Simulation summary

| Compound | Space group | Case | observed | Method | Remark | Result |
|---|---|---|---|---|---|---|
| tetragonal TaPbP | P4/nmm | - | - | r2SCAN meta-GGA | - | calculated density 11.44 g cm⁻³; mean nearest-neighbour distance 2.606 Å; cell parameter a 3.890 Å; lattice constant c 8.043 Å; mean Pb-site bond distance (CN = 8) 2.919 Å |
| orthorhombic VMoSiGe | Pmm2 | - | - | PET-OMAD-S (machine-learned potential) | - | wavenumber of the lowest-lying optical phonon at the Brillouin zone centre (negative if imaginary) 80.46 cm-1 |
| In2LuAlSe5S | P1 | - | - | r²SCAN+SOC | - | computed energy gap 1.28 eV |
| tetragonal Rb2CdF4 | I4/mmm | -0.8% biaxial strain in the (001) plane | - | HSEsol | - | computed energy gap 5.70 eV |
| monoclinic Ba2CdO3 | C2/c | - | - | GGA-PBEsol | - | volume per atom 18.7 Å^3/atom |
| monoclinic Si | P21/m | at 4 GPa | Si (Fd-3m) at ambient pressure: smallest direct gap = 3.5 eV (298 K, at zone centre) | HSE06 hybrid DFT | - | computed smallest direct gap 0.772 eV |
| rhombohedral ordered Mg0.4Hg0.2Zn0.4O | R3m | - | - | MACE-MPA-0 (machine-learned potential) | - | wavenumber of the lowest-lying optical phonon at the Brillouin zone centre (negative if imaginary) 24.04 cm-1 |
| trigonal ordered In0.75Al0.25P0.5Sb0.5 | P3m1 | - | - | r2SCAN meta-GGA | - | formation enthalpy -0.27 eV/atom |
| monoclinic In2Ga2PNAs2 | Pm | - | - | r2SCAN meta-GGA | - | avg. NN distance (N) 1.966 Å; avg. NN distance (P) 2.307 Å |
| monoclinic Sn2GeSeS2 | Cm | - | - | HSE06 hybrid DFT | doubtful: it includes the strain energy of another functional's geometry | energy relative to the composition-weighted average of Sn2GeSe3 and Sn2GeS3 in their P3m1 forms 0.627 meV/atom |
| rhombohedral FrYSe2 | R-3m | - | - | PET-MAD-S 1.6+D3(BJ) (machine-learned potential) | - | wavenumber of the lowest-lying optical phonon at the Brillouin zone centre (negative if imaginary) 39.34 cm-1 |
| FePtSi2 | P4/mmm | - | - | WC | - | total magnetic moment per atom 0.35 Bohr magnetons per atom |
| orthorhombic VNbC2 | Pmm2 | - | - | MS-PBEl | - | formation enthalpy -0.06 eV/atom |
| monoclinic BaHBrCl | Pm | at 1 GPa | - | HISS+SOC | without LO-TO splitting | ω_max(Γ) 4466 cm-1 |
| triclinic Cd4Zn2Se2Te3S | P1 | +2% biaxial strain in the (100) plane | - | Stillinger-Weber (force field) | without LO-TO splitting | ω_max(Γ) 386 cm-1 |
| orthorhombic TiPdGe | Pnma | - | - | GGA-PBEsol | - | computed energy gap 0.00 eV |
| trigonal MnSeTe | P3m1 | - | - | optB88-vdW | - | total magnetic moment per atom 1.01 Bohr magnetons per atom |
| orthorhombic LaYS3 | Cmcm | - | - | MACE-MPA-0 (machine-learned potential) | - | formation enthalpy -2.16 eV/atom |
| monoclinic PtPdIn | C2/m | - | - | DFT-LDA | doubtful: it includes the strain energy of another functional's geometry | formation enthalpy -0.44 eV/atom |
| Nb2WMo | Cmm2 | - | - | r2SCAN meta-GGA | - | ρ(300 K) 7.7 μΩ cm |
| orthorhombic ScTi3 | Cmcm | - | - | r²SCAN+SOC | - | formation enthalpy 0.05 eV/atom |
| rhombohedral ordered Ga0.6Al0.4P0.4Sb0.6 | R3m | +1% biaxial strain in the (0001) plane, other dimensions held | - | HSE06 hybrid DFT | without LO-TO splitting | ω_max(Γ) 386 cm-1 |
| tetragonal AgYPd2 | P4/mmm | - | - | GGA-PBEsol | - | elastic constant C13 85.94 GPa; elastic constant C33 210.2 GPa; elastic constant C44 50.54 GPa; ħω_p (directional average) 4.385 eV; intraband plasma energy for polarisation parallel to the basal plane 4.530 eV; intraband plasma frequency ωp (E ∥ c) 4.081 eV |
| cubic HfAuCu4 | F-43m | at 2 GPa | - | HSE06 hybrid DFT | - | volume per atom 13.8 Å^3/atom |
| cubic Hf3TaN | Pm-3m | - | - | GGA-PBEsol | - | volume per atom 17.1 Å^3/atom |
| rhombohedral MgGeS2 | R-3m | - | - | GGA-PBEsol | doubtful | average high-frequency dielectric constant 10.64; n∞ (orientational average) 3.262 |
| monoclinic ordered Na0.5Li1.5BeS2 | Cm | at 2 GPa | - | HSE06 hybrid DFT | - | computed energy gap 5.11 eV |
| tetragonal VAs | I41md | - | - | PET-OMAD-S (machine-learned potential) | without LO-TO splitting | ω_max(Γ) 323 cm-1 |
| hexagonal W4Ni3 | P6/mmm | on the lattice of Ta4Ni3 | - | GGA-PBEsol | - | mean density of states in a window of roughly ±0.2 eV centred on EF 1.271 states/eV per atom |
| cubic CaHfIrAl | F-43m | - | - | GGA-PBEsol | - | wavenumber of the lowest-lying optical phonon at the Brillouin zone centre (negative if imaginary) 128.0 cm-1 |
| hexagonal Ti2Cu3Ag | P-6m2 | - | - | EAM (force field) | - | volume per atom 15.2 Å^3/atom |
| rhombohedral La2AsSe | R-3m | - | - | GGA-PBEsol | - | wavenumber of the lowest-lying optical phonon at the Brillouin zone centre (negative if imaginary) 104.1 cm-1; ab-plane electron-phonon resistivity at 300 K 18.09 μΩ cm; c-axis ρe-ph at 300 K 17.50 μΩ cm; e-ph coupling constant 0.238; electronic MFP λe (T = 300 K) 10.64 nm |